Computed values

Task: estimate the r2SCAN+rVV10 result for the reaction O-H* + SiH3(NsBu2) → O-SiH2(NsBu2)* + H2 (first ligand exchange; NsBu2 = di-sec-butylamido) on (101) surface of α-cristobalite SiO₂ with 4.9 Q³ silanols per nm² (simulation cell of area 1.63 nm²).
Answer: highest occupied orbital energy E_HOMO of the unreacted slab (vacuum level at zero) -8.31 eV, slab LUMO energy relative to vacuum before the reaction step -1.60 eV and change in outward dipole moment per cell from the initial surface to the transition state 0.43 e Å

Q: What does r2SCAN+rVV10 give for the reaction Si-H* + Zr(NEtMe)4 → Si-Zr(NEtMe)3* + HNEtMe (ligand exchange on a hydrogen-ended surface) on H/Si(100)-(2×1) with one H at each end of every dimer (simulation cell of area 1.18 nm²) (remark: its k-points omit Γ, so the gap may be too wide)?
A: The highest occupied orbital energy E_HOMO of the unreacted slab (vacuum level at zero) is -5.26 eV, the slab LUMO energy relative to vacuum before the reaction step is -3.56 eV, the highest occupied level of the slab relative to the vacuum level after the reaction and removal of any gaseous product is -4.32 eV and the position of the reacted slab's lowest empty electronic state relative to E_vac after release of any product gas is -2.64 eV.

Q: What does r2SCAN+rVV10 give for the etch step (*N)2Si(OH)2 + H2O(g) + H2O(g) → (*N)Si(OH)3 + *NH + H2O(g) (H2O breaking the Si-N back bond, with a second H2O as the proton's relay; once the site has reacted with 1 H2O) on a-Si₃N₄ with 4.3 NH₂/nm² and 4.3 NH/nm² (cleavage of the 1.74 Å bond of the Si initially coordinated by O at 1.65 and 1.66 Å and N at 1.74 and 1.74 Å, cell area 1.16 nm²) (remark: its edge-sharing tetrahedra may be unusually reactive; one patch of a glass that a learned potential made; one site of one small amorphous model; the surface is metastable, as it has a lower form)?
A: The highest occupied energy level of the slab relative to vacuum after the reaction step and removal of any gaseous product is -4.54 eV, the position of the slab's lowest empty electronic level after the step and loss of any gaseous product (vacuum level set to zero) is -0.85 eV and the change in outward dipole moment per cell after the reaction step and removal of any gaseous product, relative to the surface before the step is -0.01 e Å.